Computed values

tavorite-type HFeSO5 (C2/c), neutral S vacancy, 32-atom cell | PBEsol (remark: not the ground state) | density of states within about 0.4 eV of the Fermi energy 0.394 states/eV per atom | spin polarization near the Fermi level -67.11 % | net spin magnetisation per cell 17.94 μ_B | largest local magnetic moment (spin contribution) 3.747 μ_B
orthorhombic CoNiCu3 (Imm2, orthorhombic) | PBEsol | net magnetic moment μ 0.41 μ_B/atom